[LAK on r²SCAN geometries] amorphous indium zinc oxide with an atomic In:Zn ratio of 2:1, In atom (bonded to 5 O; 3.00 Å from the defect) at an O vacancy (charge +2; the missing O was bonded to 3 In and 1 Zn; nearest metals Zn at 2.1 Å, In at 2.4 Å, In at 2.5 Å, In at 3.0 Å and Zn at 3.7 Å) (remark: such values missed their lab check, which had only other elements; a learned potential made the glass; includes a lasting rearrangement of the glass): quadrupole coupling constant C_Q of ¹¹⁵In = -307 MHz
[RPBE + transition-state theory with r²SCAN vibrations] Si vacancy on the Si termination of C11b-phase WSi2(101), bulk-truncated surface, most stable termination (remark: the same calculation in r2SCAN missed its lab check on pure metals' adatoms; this ideal face wouldn't be stable in equilibrium; may not be converged with the cell's size): base-10 logarithm of the surface mass-transport coefficient δD in cm³ s⁻¹ in the [010] direction at 100 °C, stoichiometric material = -49.1, base-10 logarithm of the surface mass-transport coefficient δD in cm³ s⁻¹ in the [010] direction at 300 °C, stoichiometric material = -35.0, base-10 logarithm of the surface mass-transport coefficient δD in cm³ s⁻¹ in the [010] direction at 400 °C, stoichiometric material = -31.1
[ωB97M-V/SMD//B3LYP-D4] the first transition state in the aqueous cleavage of the Si-O bond of Si(CH3)2(OH)-OSi(OH)3 (a cluster model of a low-k organosilicate) by OH⁻ with N(CH3)4⁺, 3 further explicit waters, etchant at 1 mol/L, its parts already together, associative path; at this point: Si-O forms and H transfer: Wiberg bond order between the central Si and the leaving O = 0.68, IAO charge on the central Si atom = 1.66 e, IAO charge q(O) of the leaving atom = -1.01 e, bond order (Wiberg) of the nascent Si–O bond = 0.23
[DD-PBE0 on HSE06 geometries] 4H-SiC, Pt replacing Si (PtSi), 4H polytype, charge 0, spin 1, on the hexagonal site of Si, about Cs symmetry, nucleus: C with 3 Si at 1.85 to 1.86 Å and 1 Pt at 2.06 Å, 2.06 Å from the atom with the most spin (remark: the ground state is unsure): A_iso(¹³C) = 14.2 MHz, b(¹³C) (where A∥ = a + 2b) = 10.3 MHz, N↑ − N↓ in the atom's Voronoi cell = 0.257 electrons
[r²SCAN] ZnMgO2 (Pmc2_1, orthorhombic), Zr replacing Zn (ZrZn), ordered phase of the alloy: Bader charge of the Zr atom in charge state +2 = 2.55 e
[binary-encounter-Bethe (BEB) theory on G0W0 levels//ωB97X-D3(BJ)] gaseous NSi2H6, name: disilylaminyl radical (remark: not checked against measurements): total ionization cross section at an incident electron energy of 100 eV = 10.1 Å², total ionization cross section at an incident electron energy of 200 eV = 7.65 Å², total ionization cross section at an incident electron energy of 500 eV = 4.32 Å², total ionization cross section at an incident electron energy of 1000 eV = 2.58 Å²
[PBEsol on HSE06 geometries] corundum (Al2O3), Ge replacing Al neighboring Ca replacing Al (GeAl–CaAl), charge -1, spin 1/2, about C3 symmetry, nucleus: Ge with 6 O at 2.02 to 2.05 Å, part of the defect and with the most spin (remark: this charge is never the stable one): nuclear quadrupole coupling constant C_Q of ⁷³Ge = 3.23 MHz, N↑ − N↓ in the atom's Voronoi cell = 0.370 electrons
[r²SCAN+rVV10] hydroxylated monoclinic HfO2(001) (bridging OH density 7.6 nm⁻²), band of the Hf-O stretch of OH bonded to two Hf (mixed with the antisymmetric Hf-O stretch of O bonded to three Hf; bend of OH bonded to two Hf; one mode per cell) at the reacting site before the step O-H* + (O)2HfCl2* → (O)3HfCl* + HCl (earlier: HfCl4 binds at O-H and loses Cl as HCl, then the grafted group loses Cl as HCl to another O-H; one surface proton had also moved), cell area 1.1 nm² (remark: such values missed their lab check in r2SCAN+rVV10; less sure, as it couples to atoms that were held): harmonic frequency = 426 cm⁻¹
[r²SCAN on r²SCAN+rVV10 geometries] hydroxylated wurtzite ZnO(0001), with 5.6 bridging OH per nm², surface O atom (bonded to Zn, and to Si of the adsorbate; accepting an H bond from O; 0.6 Å above the adsorbate-free surface's top heavy atom) beside reacted SiH3(NiPr2) (split into C6H16NSi (on O) and H (on Zn)), coverage 0.92 per nm² (remark: the slab has an unscreened polarization field; other products may be lower): net Bader charge of the oxygen atom in the ground state = -1.51 e, O Bader charge (core-hole state, incl. hole charge) = -0.88 e
[r²SCAN] a-InGaZnO (In:Ga:Zn = 10:1:1), O atom (bonded to 3 In; 3.56 Å from the defect) at an O vacancy (charge 0; the missing O was bonded to 2 In and 1 Ga; nearest metals Ga at 1.5 Å, In at 1.6 Å, In at 2.3 Å, In at 3.2 Å and In at 3.5 Å) (remark: such values missed their lab check; a learned potential made the glass): ¹⁷O quadrupole coupling C_Q (eQV_zz/h) = 4.73 MHz, quadrupole asymmetry parameter η = 0.68
[r²SCAN] Ta4N5 (I4/m, tetragonal), B bound to the Ta vacancy, B coordinated by 3 N (remark: rough, from a coarse k-mesh): relaxation volume = -1.2 Å3
[r²SCAN with HSE06 band edges] sphalerite (ZnS), Hf replacing Zn (HfZn) (remark: such peaks were too low in GaN): PL band maximum ħω_max for radiative capture of a VBM hole in charge state +1 = 1.84 eV